Q: What does rev-vdW-DF2 give for loss of one O atom from adsorbed WO₂ to the surface, forming WO* and O*, on Si-terminated WSi₂(112) in the tetragonal phase?
A: The W-O distance in the transition state (breaking bond) is 2.54 Å, the magnitude of the transition state's imaginary frequency (rigid slab) is 189 cm-1, the net Bader charge on the adsorbate in the transition state is -1.25 e and the zero-point correction to the forward barrier is -0.04 eV.